{"formula": "Si3CGe2", "sg": "#119", "case": "neutral Va_C defect, 30-atom cell", "xc": "PBEsol", "density of states within about 0.4 eV of the Fermi level [states/eV per atom]": 0.205}